Task: estimate the r²SCAN result for gold volume diffusion in crystalline fcc copper (remark: this method missed its lab check).
Answer: diffusion activation energy Q, including any defect formation 1.80 eV